{"formula": "TlTh2", "sg": "I4/mcm, no. 140", "xc": "r2SCAN", "N(E) within ~0.2 eV of E_F [states/eV per atom]": 0.995}
{"formula": "Ga6TaNb", "sg": "C2/m, no. 12", "xc": "PBEsol", "N(E) within ~0.2 eV of E_F [states/eV per atom]": 0.170}
{"formula": "BiInCu6", "sg": "Pmm2, no. 25", "case": "+3.6% biaxial strain parallel to (001)", "xc": "PBE+SOC", "N(E) within ~0.2 eV of E_F [states/eV per atom]": 0.301}
{"formula": "BiCuMg", "sg": "P4/nmm, no. 129", "xc": "r²SCAN+D4+SOC", "N(E) within ~0.2 eV of E_F [states/eV per atom]": 0.179}
{"formula": "δ-Ni3Nb", "case": "+2.4% biaxial (010) strain at constant perpendicular cell length", "xc": "vdW-DF-cx", "N(E) within ~0.2 eV of E_F [states/eV per atom]": 0.683, "strain energy [meV per atom]": 21.70, "average in-plane stress (σ_xx + σ_yy)/2 (tensile > 0) [GPa]": 11.37}
{"formula": "Bi2SnSe2S", "sg": "Imm2, no. 44", "case": "uniaxial [010] strain of +1%", "xc": "PBE", "N(E) within ~0.2 eV of E_F [states/eV per atom]": 0.460, "strain energy [meV per atom]": 0.517, "applied uniaxial stress (σ > 0 for tension) [GPa]": 0.714}
{"formula": "Sn2GeSi2", "sg": "R3m, no. 160", "case": "-2% biaxial strain parallel to (0001)", "xc": "PBEsol", "N(E) within ~0.2 eV of E_F [states/eV per atom]": 0.058, "strain energy [meV per atom]": 9.830, "average in-plane stress (σ_xx + σ_yy)/2 (tensile > 0) [GPa]": -3.004}
{"formula": "NiZr2", "sg": "I4/mcm, no. 140", "xc": "PBE", "N(E) within ~0.2 eV of E_F [states/eV per atom]": 1.026}
{"formula": "MoAs", "sg": "I41md, no. 109", "xc": "revPBE", "N(E) within ~0.2 eV of E_F [states/eV per atom]": 0.687, "average electron speed at the Fermi level [10⁵ m/s]": 3.537}
{"formula": "ZrHfSi2", "sg": "Pmmn", "xc": "LDA", "N(E) within ~0.2 eV of E_F [states/eV per atom]": 0.402}
{"formula": "1T-TiSe2", "case": "P = 6 GPa", "xc": "LDA", "N(E) within ~0.2 eV of E_F [states/eV per atom]": 0.331, "average electron speed at the Fermi level [10⁵ m/s]": 5.021}
{"formula": "TaAs", "sg": "P-6m2, no. 187", "xc": "r²SCAN+rVV10", "N(E) within ~0.2 eV of E_F [states/eV per atom]": 0.139}
{"formula": "inverse perovskite InLa3N", "case": "-3% biaxial (001) strain at constant perpendicular cell length", "xc": "optB88-vdW", "N(E) within ~0.2 eV of E_F [states/eV per atom]": 0.473, "strain energy [meV per atom]": 27.88, "average in-plane stress (σ_xx + σ_yy)/2 (tensile > 0) [GPa]": -5.843}
{"formula": "KGeAsCl2", "sg": "P-6m2, no. 187", "xc": "LAK", "N(E) within ~0.2 eV of E_F [states/eV per atom]": 1.055}
{"formula": "Ga6PdLi", "sg": "P4/mmm, no. 123", "xc": "MS2", "N(E) within ~0.2 eV of E_F [states/eV per atom]": 0.271}
{"formula": "hcp Li", "sg": "P63/mmc", "case": "-2% uniaxial strain along [11-20]", "xc": "r²SCAN+rVV10", "N(E) within ~0.2 eV of E_F [states/eV per atom]": 0.453, "average electron speed at the Fermi level [10⁵ m/s]": 8.458, "strain energy [meV per atom]": 0.238, "applied uniaxial stress (σ > 0 for tension) [GPa]": -0.201}